Simulation summary

[TPSS] chalcopyrite zinc silicon nitride: volume = 10.4 Å3/atom
[SCAN] Ga2B3P5 [Imm2] (remark: doubtful: it includes the strain energy of another functional's geometry): E_f = -0.31 eV per atom
[r²SCAN] AgCuZnGeSe4 [I-4]: theoretical density = 5.575 g/cm3, average nearest-neighbor distance = 2.442 angstrom, unit-cell parameter a = 5.717 angstrom, lattice constant c = 11.40 angstrom, average Ge-site bond length (4 nearest neighbors) = 2.408 angstrom
[r²SCAN] Cu3VS2Te2 [Cmm2]: E_f = -0.52 eV per atom
[r²SCAN] In3Ga3Se2STe3 [P1] (remark: doubtful: it includes the strain energy of another functional's geometry): E_f = -0.50 eV per atom
[Stillinger-Weber (force field)] Cd3Zn2Se3STe [Cm], +1% uniaxial strain along [010]: volume = 26.2 Å3/atom
[r²SCAN] YCu2Pb [Fm-3m]: volume = 18.9 Å3/atom
[r²SCAN] In2MnZnF6 [Fm-3m], (110) in-plane biaxial strain of -1%: magnetic moment per atom = 0.50 μB/atom